First-principles data

Task: estimate the r2SCAN result for trigonal alumina (P-31m).
Answer: net magnetic moment μ 0.0 μ_B/atom

Q: What does G0W0 with spin-orbit coupling give for dimorphite (tetraarsenic trisulfide)?
A: The calculated energy band gap is 3.2 eV.